{"compound": "Rh3PtGe4", "space_group": "No. 6", "method": "DFT (r2SCAN)", "interband ε2 (3 eV)": 16, "interband ε2 (5 eV)": 12}
{"compound": "Hf4C3S", "space_group": "No. 194", "method": "DFT (r2SCAN)", "interband ε2 (3 eV)": 9.6, "interband ε2 (5 eV)": 8.5}
{"compound": "MnIrO4", "space_group": "No. 65", "method": "r²SCAN+U", "interband ε2 (3 eV)": 6.0, "interband ε2 (5 eV)": 5.3}
{"compound": "Sn5SbTe4", "space_group": "No. 87", "method": "r²SCAN+rVV10", "interband ε2 (3 eV)": 12, "interband ε2 (5 eV)": 2.2}
{"compound": "Hf6Ge2B", "space_group": "No. 189", "method": "DFT (r2SCAN)", "interband ε2 (3 eV)": 9.4, "interband ε2 (5 eV)": 8.8}
{"compound": "Cs3Tl2Br5Cl2", "space_group": "No. 139", "method": "r²SCAN+rVV10", "interband ε2 (0.5 eV)": 6.3, "interband ε2 (0.75 eV)": 0.69, "interband ε2 (1 eV)": 0.00, "interband ε2 (1.25 eV)": 0.00, "interband ε2 (1.5 eV)": 0.00, "interband ε2 (2 eV)": 0.42}
{"compound": "ordered Sr0.75Ca0.25Au", "space_group": "No. 229", "method": "DFT (r2SCAN)", "interband ε2 (0.5 eV)": 13, "interband ε2 (0.75 eV)": 5.6, "interband ε2 (1 eV)": 4.6, "interband ε2 (1.25 eV)": 4.5, "interband ε2 (1.5 eV)": 4.5, "interband ε2 (2 eV)": 4.0}
{"compound": "Ca2Lu2Sn2O", "space_group": "No. 139", "method": "DFT (r2SCAN)", "interband ε2 (3 eV)": 9.9, "interband ε2 (5 eV)": 6.4}